{"compound": "AlB2-type B2Nb", "method": "r²SCAN", "ρ_calc [g/cm3]": 6.86, "E_compound − E_competing phases [meV atom⁻¹]": 2, "cohesion energy [eV atom⁻¹]": 7.00, "Fermi-level density of states [per eV per atom]": 0.33, "experiment": "density 6.97 g/cm³ (hexagonal), cohesive energy 7.05 eV per atom (hexagonal, atomization energy from thermochemical data at 298 K)"}